wurtzite AlN in P6<sub>3</sub>mc, pair made of S on the N site and Zr on the Al site, charge 0, spin 1, about C3v symmetry, nucleus: Al with 3 N at 1.85 to 1.87 Å and 1 S at 2.19 Å, 3.77 Å from the atom with the most spin, mean of 3 alike | HSE06 | ²⁷Al C<sub>Q</sub>: 9.69 MHz | EFG asymmetry parameter η: 0.27 | spin density integrated over the atom's Voronoi cell: 0.024 electrons | site-projected net spin of s character (PAW sphere): 0.004 electrons | atomic p spin population ρ<sub>p</sub> (PAW sphere): 0.007 electrons | d contribution to the site's PAW-sphere spin magnetisation: 0.002 electrons
α-Al2O3 in R-3c, Hf on Al's site next to Si on Al's site, charge +1, spin 1/2, about C3 symmetry, nucleus: Al with 6 O at 1.83 to 2.05 Å, 3.37 Å from the atom with the most spin, mean of 3 alike | PBEsol on HSE06 geometries (remark: this charge is never the stable one) | ²⁷Al C<sub>Q</sub>: 3.73 MHz | spin density integrated over the atom's Voronoi cell: 0.002 electrons